formula & symmetry & system & method & remark & result \\
\hline
gas-phase reaction Ga(iPr)Cl2 → GaHCl2 + propene & - & - & CCSD(T)//PBE0-D3(BJ) & the same calculation in ωB97M-V missed its lab check & enthalpy of activation, ΔH‡, at T = 298 K for one step 194.5 kJ/mol \\
CaNi2Ge2 & I4/mmm & r2SCAN structure & HSE06 + Boltzmann transport with a constant mean free path & not checked against measurements & transverse orbital magnetoresistance ratio averaged over three axes for field times mean free path of 100 T nm 1.2 %; transverse orbital magnetoresistance ratio averaged over three axes for field times mean free path of 1000 T nm 33 %; ordinary (orbital) longitudinal magnetoresistance averaged over three axes at a field–mean-free-path product of 100 T nm 0.69 %; ordinary (orbital) longitudinal magnetoresistance averaged over three axes at a field–mean-free-path product of 1000 T nm 16 % \\
antimony-doped P6₃mc ZnO with 1.39% substitution on the zinc sublattice (5.9×10²⁰ dopant atoms/cm³) & - & neutral impurities periodically arranged on sites of 3m symmetry, undoped crystal's r2SCAN cell dimensions, no spin-orbit interaction & TASK on r2SCAN geometries & not checked against measurements; another form is close in energy, and other methods may prefer it & mean energy of the Sb p level in the conduction band (above the valence band edge) 4.19 eV; bottom of the Sb p level in the conduction band (above the valence band edge) 4.00 eV; top of the Sb p level in the conduction band (above the valence band edge) 4.49 eV; filling of the Sb p level in the conduction band 0.0 %; share on Sb of the Sb p level in the conduction band 35 % \\
Ru at the Σ5 (310)[001] symmetric tilt grain boundary in bcc Mo & - & occupying Mo lattice sites, 1.27 solutes per nm² & PBEsol + Landauer transport & the same calculation in r2SCAN missed its lab check on pure metals' clean boundaries; may not be converged & solute-induced increase in specific grain boundary resistance 0.033 fΩ m²; resistance-area product 0.671 fΩ m²; mean probability of electron backscattering at the interface 45.9 %; Landauer conductance per unit area 0.6843 ×10¹⁵ S/m² \\
freestanding ZrO2 membrane with (110) faces and 8 cation layers, derived from the polar oIII polymorph (Pca2_1) & - & P ∥ c, 1 × (O → 2 Cl) per face, 37 Å² cell & one-shot HSE06 on r2SCAN+rVV10 orbitals and geometries & not checked against measurements; the k-mesh can miss a band edge & average ionization potential of the two surfaces 9.02 eV; electron affinity averaged over both surfaces 3.95 eV; calculated VBM–CBM gap (counting any surface states) 5.07 eV \\
reduced-density amorphous InGaZnO4 (ρ = 5.53 g cm⁻³) & - & O atom (bonded to 2 In and 1 Ga; 2.69 Å from the defect) at an O vacancy (charge 0; the missing O was bonded to 1 In and 2 Ga; nearest metals Ga at 1.5 Å, In at 1.7 Å, Ga at 2.5 Å, Zn at 3.3 Å and In at 3.4 Å) & DFT (r2SCAN) & such values missed their lab check; a learned potential made the glass & NQCC C_Q for ¹⁷O 5.04 MHz; asymmetry η_Q of the quadrupole coupling tensor 0.37 \\
Ge(100)-(2×1):H with one H per dimer atom & - & etch step (*Ge)2(*GeH)GeH + HF(g) → (*Ge)2GeHF + *GeH2 (HF breaking the Ge-Ge dimer bond), computational cell spanning 1.28 nm² in the surface plane & transition-state theory on HSE06-D3(BJ)//r2SCAN+rVV10 with a ωB97M-V cluster correction & r2SCAN+rVV10 missed its lab check on barriers & log10 of the reaction rate per free site in s⁻¹ from the gas phase at 1 Torr and 25 °C -19.7; log10 of the reaction rate per free site in s⁻¹ from the gas phase at 1 Torr and 250 °C -9.7; log10 of the reaction rate per free site in s⁻¹ from the gas phase at 1 Torr and 600 °C -4.3; log10 of the rate constant in s⁻¹ for reaction from the adsorbed state at 25 °C -13.0 \\
amorphous indium gallium oxide with an atomic In:Ga ratio of 1:1 & - & O atom (bonded to 1 In and 2 Ga; to 2 In and 2 Ga without the defect; 2.35 Å from the defect) at an O vacancy (charge +2; the missing O was bonded to 3 In and 1 Ga; nearest metals In at 2.2 Å, Ga at 2.3 Å, In at 2.5 Å, In at 2.6 Å and Ga at 3.8 Å) & DFT (r2SCAN) & not checked against measurements; a learned potential made the glass; without the cell's charged background, about 0.2 eV higher per unit of positive charge; with the core hole its sign may differ & initial-state ΔBE(O 1s) vs. the O mean in the defect-free film 0.68 eV; initial-state contribution to the O 1s binding energy shift, referenced to the same atom with no defect present 0.54 eV \\
amorphous In-Ga oxide (In:Ga = 1:2) & - & O atom (bonded to 3 Ga at 1.86 to 1.91 Å), defect-free, quenched sample 2 & DFT (r2SCAN) & such values missed their lab check; a learned potential made the glass & NQCC C_Q for ¹⁷O 6.68 MHz; asymmetry η_Q of the quadrupole coupling tensor 0.19 \\
Rh2Si & Pnma & - & r2SCAN + defect scattering theory & not checked against measurements; this defect holds the excess only above a site fraction of about 3e-06 at 400 °C & residual resistivity rise per at.% of Si above stoichiometry, dilute limit, excess Si replacing Rh on the 4c Wyckoff site with closest neighbor Si at 2.39 Å 63.0 μΩ·cm \\
amorphous In-Ga-Zn oxide (In:Ga:Zn = 2:1:2) & - & O atom (bonded to 2 In and 1 Zn; 3.53 Å from the defect) at interstitial H (charge -1; as a hydroxyl; nearest metals Zn at 2.6 Å, In at 2.7 Å, In at 2.7 Å, In at 2.8 Å and Zn at 3.0 Å) & DFT (r2SCAN) & not checked against measurements; a learned potential made the glass; metals trap two of the electrons, and in HSE06 such forms are almost never as stable as charge +1; includes a lasting rearrangement of the glass; without the cell's charged background, about 0.2 eV higher per unit of positive charge; with the core hole its sign may differ & initial-state ΔBE(O 1s) vs. the O mean in the defect-free film -0.63 eV; initial-state contribution to the O 1s binding energy shift, referenced to the same atom with no defect present -0.30 eV \\
Heusler Rh2CuSn & Fm-3m & (111) top surface, current in that plane and perpendicular to [10-1], single crystal with fully diffuse surfaces & r2SCAN + a Boltzmann size-effect model & not checked against measurements; its bulk resistivity comes from a calculation that missed its lab check & thin-film resistivity at 295 K and 5 nm thickness 17.9 μΩ·cm; thin-film resistivity at 295 K and 10 nm thickness 11.6 μΩ·cm; thin-film resistivity at 295 K and 20 nm thickness 8.10 μΩ·cm \\
the aqueous cleavage of the Si-N bond of SiCl(OH)2-NHSiH3 (a cluster model of nitride with leftover Cl) by water & - & 3 further explicit waters, in pure water, associative path & LC-ωPBE-D3(BJ)/SMD//B3LYP-D4 & this method missed its lab check; the change with temperature is unreliable; ωB97M-V's Si-N barriers are far below those from measured etch rates & log10 of the Eyring rate constant per bond (s⁻¹) in pure water at 80 °C 2.5; log10 of the Eyring rate constant per bond (s⁻¹) in pure water at 160 °C 2.7 \\
a-Al2O3 (7.2 OH/nm²) & - & reaction O-H* + Ru(C6H6)(chd) → O-Ru(C6H6)(chd·H)* (Ru(C6H6)(chd) = (benzene)(1,3-cyclohexadiene)ruthenium), cell footprint 1.11 nm² & HSE06-D3(BJ)//r2SCAN+rVV10 & not checked against measurements; one patch of a glass that a learned potential made; other bonds change too; the slab has a lower form & energy change of reaction from isolated reactants to adsorbed products -0.83 eV \\
a-Si3N4 with 4.3 NH2/nm² and 4.3 NH/nm² & - & reaction [C2H3O2]* + MoCl5 → Cl* + [C2H3O2]MoCl4 at a full inhibitor layer of acetic acid (bound by AcOH + NH2* → C2H3O2* + NH3; 4.3 per nm²), cell footprint 1.16 nm² & r2SCAN+rVV10 & not checked against measurements; its edge-sharing tetrahedra may be unusually reactive; one patch of a glass that a learned potential made; the slab has a lower form & energy change of reaction from isolated reactants to adsorbed products -0.37 eV; ΔE_rxn (separated reactants → separated products) -0.04 eV \\
H3O⁺-assisted hydrolysis of Sn(OH)3–OSn(OH)3 (a cluster mimicking SnO2) at the Sn–O bond in water & - & reactants plus 4 explicit H2O, etchant conc. 1 M, hydrolysis route & r2SCAN-D4/SMD//B3LYP-D4 & this method missed its lab check; the change with temperature is unreliable; the metal has fewer neighbors than in many solids, so may react far more easily than its film; the metal may hold too few waters; ωB97M-V's barriers on metals are below measured ones; forms with a further bridge, which can be much lower, were left out & log10 of the pseudo-first-order Eyring rate constant per bond in s⁻¹ at 80 °C and 1 mol/L etchant 6.2; log10 of the pseudo-first-order Eyring rate constant per bond in s⁻¹ at 160 °C and 1 mol/L etchant 7.4 \\
reaction Al(N(CH3)2)(Cp)* → Al(Cp)* + N(CH3)2* on Al-terminated θ-CuAl2(001) & - & - & RPBE//rev-vdW-DF2 & - & energy barrier for the surface reaction from the adsorbed initial state 0.69 eV \\
gas-phase reaction TaH2 → TaH + H & - & - & a collision-limit estimate on ωB97M-V//PBE0-D3(BJ) & not checked against measurements; spin-orbit coupling is treated only roughly; a ground state's spin is unsure & log10 of an upper bound on the high-pressure rate constant in s⁻¹ at 200 °C -17.3; log10 of an upper bound on the high-pressure rate constant in s⁻¹ at 300 °C -11.6; log10 of an upper bound on the high-pressure rate constant in s⁻¹ at 400 °C -7.6 \\
otherwise uncovered Si0.5Ge0.5(001)-2×1, commensurate with the silicon lattice at −2.0% strain & - & reaction SiH2* → SiH* + H* (decomposition of an adsorbed fragment; the group's H moves to a surface Si atom that is two bonds from its site) bridging the two atoms of one dimer (Si and Si), cell cross-section 2.36 nm² parallel to the surface & transition-state theory on HSE06-D3(BJ)//r2SCAN+rVV10 & r2SCAN+rVV10 missed its lab check on barriers; one random arrangement of the alloy & log10 of the rate coefficient for crossing the barrier, in s⁻¹, at 400 °C 3.8; log10 of the rate coefficient for crossing the barrier, in s⁻¹, at 600 °C 5.9; log10 of the rate coefficient for crossing the barrier, in s⁻¹, at 800 °C 7.2; log10 of the rate coefficient for crossing the barrier, in s⁻¹, at 1000 °C 8.1 \\
baddeleyite-type hafnia & - & vacancy-Zr pair (V_O–Zr_Hf), O site with 3 Hf ligands, mean bond length 2.08 Å, net spin moment 0 μB when the charge is +2 and 1 μB when it is +1 & DD-r2SCAN & such barriers missed their lab check, and real ones can be far lower & Marcus barrier for conduction-band electron capture by the +2 charge state 0.36 eV \\
second transition state in the aqueous cleavage of the Si-N bond of Si(OH)3-NHSiH3 (a cluster model of silicon nitride) by water (helped by NH4⁺) & - & 3 further explicit waters, etchant at 1 mol/L, associative path; at this point: 2 H transfers & B3LYP-D4/C-PCM & - & Si–N_LG distance (LG: leaving group) 1.962 angstrom; imaginary frequency magnitude 1018 cm-1 \\
CH3NC* on the Si-terminated RhSi(011) surface (MnP structure type, axes b < a < c) & - & - & rev-vdW-DF2 & this method missed its lab check & formation energy w.r.t. CH4(g) + NH3(g) + H2(g) 2.79 eV \\
RuSi (ruthenium monosilicide) & Pm-3m, No. 221 & off-stoichiometric, +0.2 at.% Ru & RPBE + dilute-defect thermodynamics & the same calculation in r2SCAN missed its lab check on diffusion in compounds; a lower path may exist & Q_eff (300 °C, Ru interstitial, formation + migration) 7.37 eV; Q_eff (300 °C, Si interstitial, formation + migration) 6.60 eV \\
polar orthorhombic (Pca21) ZrO2 with Ge on 3.12% of the cation sites & - & stress-free, one quasi-random Zr31GeO64 cell, uniform polarization reversal through the tetragonal structure & DFT (r2SCAN) & the same calculation in r2SCAN+rVV10 missed its lab check; real films switch at far lower fields & homogeneous-switching coercive field from the path's steepest slope, forward 7.1 MV/cm; intrinsic coercive field from max. dE/dP along the path, backward switching 7.1 MV/cm \\